Computed values

ZnCdSb<sub>2</sub>Te<sub>4</sub>Cl<sub>2</sub> in C2/m by r2SCAN (remark: doubtful: the cell and its end members may not have kept one structure) => mixing enthalpy with respect to C2/m CdSbTe<sub>2</sub>Cl and C2/m ZnSbTe<sub>2</sub>Cl 16.60 meV per atom
iron silicide (FeSi<sub>2</sub>) in P4/mmm, Ru<sub>Si</sub>, substitution level 1/16 by MACE-MPA-0 (machine-learned potential) => substitution energy 0.58 eV
Ti3PN in Cmcm, (110) surface, 12.1 Å film by HSE06 => calculated band gap 0.00 eV
LiNbO3-type ZnTiO3 in R3c, Ru substituting for Zn, 1 in 8 by DD-RSH-CAM => calculated largest gap near E<sub>F</sub> 3.802 eV, calculated E<sub>gap</sub> (HOMO-LUMO) 3.802 eV [experiment: undoped ZnTiO3 (R-3): band gap = 3.1 eV]
intermetallic HfFeRhIn in F-43m, Si<sub>In</sub>, substitution level 1/8 by r2SCAN => lattice parameter a 6.284 Å, ⟨d<sub>NN</sub>⟩ (dopant site, 8-fold coordination) 2.615 Å, ΔV<sub>atom</sub>/V<sub>atom</sub> -1.571 %
cesium iridium fluoride (Cs<sub>3</sub>IrF<sub>6</sub>) in C2/m, K<sub>Cs</sub> (6-fold site), substitution level 1/9 by HSE06 => calculated largest gap near E<sub>F</sub> 4.546 eV, calculated E<sub>gap</sub> (HOMO-LUMO) 4.546 eV
Hf<sub>4</sub>CN in Cmmm, (010) facet, 11.3 Å slab by PBEsol => calculated band gap 0.00 eV
Hf<sub>2</sub>CS in R3m by WC => density of electronic states g(E) within roughly 0.4 eV on either side of the Fermi level 0.152 states/eV per atom
Sc2Cu3AgAl6 in P-6m2 by PBEsol => density of electronic states g(E) within roughly 0.4 eV on either side of the Fermi level 0.309 states/eV per atom, mixing enthalpy with respect to P6/mmm ScCu<sub>2</sub>Al<sub>3</sub> and P6/mmm ScAg<sub>2</sub>Al<sub>3</sub> 7.375 meV per atom
intermetallic CrFe<sub>2</sub>Ni<sub>5</sub> in I4/mmm by r2SCAN => density of electronic states g(E) within roughly 0.4 eV on either side of the Fermi level 0.881 states/eV per atom, spin polarization near the Fermi level -4.38 %, largest local spin magnetic moment μ<sub>spin</sub> 2.879 μB
ordered ReS0.5Se1.5 in P-1, 2D slab, 1 layer by LDA => valence band maximum below the vacuum level 5.54 eV
Cs<sub>2</sub>TaOCl<sub>5</sub> in I4mm, neutral Cs<sub>i</sub>, 36-site supercell, all Δμ = 0 relative to the elemental phases by PBEsol => formation enthalpy -0.92 eV